Calculated properties

r²SCAN run on AgMn3Cr8S16 (R3m), (10-11) surface, ending in half a plane of S over Cr finished: work function = 5.7 eV